DFT results

Y2ScAg in P4mm, No. 99 was studied in r2SCAN, where its resistivity from phonons at 300 K (in the basal plane) equals 80.33 μΩ cm, its resistivity from phonons at 300 K (along c) equals 210.4 μΩ cm, its electron-phonon coupling constant λ equals 0.823 and its electrons' mean free path at 300 K equals 1.572 nm.

In8SnPb in C2/m, No. 12 (-2.4% biaxial strain in the (010) plane) was studied in HSE12s, where its density of states within about 0.2 eV of the Fermi level equals 0.419 states/eV per atom and its mean in-plane stress, positive in tension equals -0.543 GPa.